Computed values

beta1-AlCu$_3$, (110) surface plane, 8.3 Å thick
functional: DFT-LDA
remark: doubtful: it includes the strain energy of another functional's geometry
γ$_{surf}$: 2.0 J/m2

PtIrGeSi (Pmn2$_1$, No. 31), (100) surface plane, 3.6 Å thick
functional: DFT (PBEsol)
γ$_{surf}$: 1.4 J/m2

orthorhombic CuSe$_2$, (010) surface plane, 12.5 Å thick
functional: DFT (PBE)
γ$_{surf}$: 0.1 J/m2

CaCl2 (Fm-3m), (111) surface, 7.6 Å film
functional: revPBE
remark: doubtful: it includes the strain energy of another functional's geometry
γ$_{surf}$: 0.0 J/m2